orthorhombic Nb2RuIrO8 (Imm2) (biaxially strained by +1.5% in the (001) plane) was studied in r²SCAN, where its magnetic moment equals 0.08 μB/atom. Within rVV10, ludlockite PbFe4As10O22 (biaxially strained by -1% in the (001) plane) (remark: not the ground state) is found to have a magnetic moment of 0.54 μB/atom. orthorhombic CoNi3Cu4 (Cmm2) was studied in BEEF-vdW, where its magnetic moment equals 0.34 μB/atom. Within r²SCAN, rhombohedral Mn2S3 (dimanganese trisulfide) (R-3c) (biaxially strained by -1.5% in the (0001) plane) is found to have a magnetic moment of 0.00 μB/atom. Within HSE03, tetragonal La2Rh4FeSb3 (P-4m2) (in the unit cell of La2Rh4FeAs3) is found to have a magnetic moment of 0.32 μB/atom. Within SOGGA, hexagonal Na6CuS4 (P6_3mc) is found to have a magnetic moment of 0.08 μB/atom. Heusler MnRu2Sb was studied in r²SCAN-L, where its magnetic moment equals 1.01 μB/atom. When Mn3Ge (D0_22, I4/mmm) is measured, the saturation moment per atom is 0.23 μB (298 K, composition Mn3.4Ge). Within r²SCAN+SOC, Mn3Ge (P63/mmc) is found to have a magnetic moment of 1.39 μB/atom.